DFT results

Task: estimate the r2SCAN+D3(BJ) result for tetragonal Cs₂CuAuC₄ (P4/mmm).
Answer: calculated minimum direct energy gap 1.916 eV

Q: What does HSE06 give for tetragonal CuCd₂GaS₄ (I4̄2m) (ε_[001] = -0.5%, uniaxial)?
A: The average electron effective mass is 0.18 m_e.

Task: estimate the HSEsol result for triclinic C₆H₁₈N₈O₆S₂ (P1̄) ((001)-plane biaxial strain: -2.4%).
Answer: calculated minimum direct energy gap 4.194 eV

Q: What does r2SCAN give for YSi3 (Pm-3m)?
A: The formation energy is -0.12 eV atom⁻¹.

Q: What does PET-OMat-S (machine-learned potential) give for trigonal NiTi (P31m) (ε_[0001] = -2%, uniaxial)?
A: The E(ε) − E(0) is 1.486 meV/atom and the tension-positive uniaxial stress is -1.791 GPa.

Task: estimate the Stillinger-Weber (force field) result for tetragonal Hg₄S₃Se (P4̄m2).
Answer: volume 25.8 Å³/atom

Q: What does B1WC give for orthorhombic chromium(II) chloride (Cmc2₁) (remark: not the ground state)?
A: The largest single-site spin moment (m_max) is 3.709 μ_B.
Experiment gives CrCl2 (distorted rutile, Pnnm) an ordered moment of 3.86 μB (for Cr).

Task: estimate the PBEsol result for rhombohedral Na₂Cu₂CaBi₂ (R3̄m).
Answer: C33 39.44 GPa, C44 19.46 GPa, Poisson's ratio from the Hill-averaged bulk and shear moduli 0.235, isotropic aggregate VP 3.277 km/s, transverse wave speed cT in a polycrystalline solid 1.930 km/s and Debye temperature from elastic wave velocities 219.9 K